First-principles data

Cu₂Ta (No. 191) / HSE06 hybrid DFT / density of electronic states g(E) within roughly 0.4 eV on either side of the Fermi level: 0.242 states/eV per atom
Sr3Al2SnO9 (P-3m1) / HLE17 / density of electronic states g(E) within roughly 0.4 eV on either side of the Fermi level: 0.583 states/eV per atom